Simulation summary

- SnPF₇ (space group #1): r²SCAN refractive indices for light polarised (at θ = 49° from z and φ = 72° from x) 1.575, refractive indices for light polarised (at θ = 61° from z and φ = −47° from x) 1.583, refractive indices for light polarised (at θ = 55° from z and φ = −160° from x) 1.592
- B2 CuSc (space group #221): r²SCAN highest phonon frequency 247 cm-1, mean phonon frequency 146 cm-1, Debye temperature of the mean phonon frequency 280 K, widest phonon gap 0 cm-1, zero point energy 27.2 meV/atom, isochoric specific heat at 298 K 0.438 J/(g K)
- Cu₉SbAs₂S₁₂ (space group #121): r²SCAN formation energy -0.29 eV/atom
- PdBiSbO₆ (space group #163), n-type conduction: HSE06+SOC Seebeck coefficient at 300 K (doping 1e+18 per cm³) -699 μV/K, Seebeck coefficient at 300 K (doping 1e+19 per cm³) -501 μV/K, Seebeck coefficient at 300 K (doping 1e+20 per cm³) -302 μV/K, Seebeck coefficient at 300 K (doping 1e+21 per cm³) -104 μV/K
- strontium tin telluride (SrSn₃Te₄) (space group #123), hole transport: HSE06+SOC Seebeck coefficient at 900 K (doping 1e+18 per cm³) 144 μV/K, Seebeck coefficient at 900 K (doping 1e+19 per cm³) 306 μV/K, Seebeck coefficient at 900 K (doping 1e+20 per cm³) 181 μV/K, Seebeck coefficient at 900 K (doping 1e+21 per cm³) 78 μV/K
- CdSiN₂ (space group #33): r²SCAN electron Frohlich coupling 0.772, electron polaron binding 60 meV, electron polaron mass 0.38 m_e, hole Frohlich coupling 1.52, hole polaron binding 120 meV, hole polaron mass 1.6 m_e
- AuSbTe (space group #15): r²SCAN+rVV10 vibrational free energy (50 K) 18 meV/atom, vibrational free energy (100 K) 10 meV/atom, vibrational free energy (200 K) -20 meV/atom, vibrational free energy (298 K) -62 meV/atom, vibrational free energy (600 K) -235 meV/atom, vibrational free energy (1000 K) -524 meV/atom
- calcium tungsten oxide (Ca₂WO₅) (space group #62): r²SCAN (remark: has imaginary modes) most imaginary phonon frequency -145 cm-1, highest phonon frequency 904 cm-1, highest longitudinal phonon frequency at gamma 904 cm-1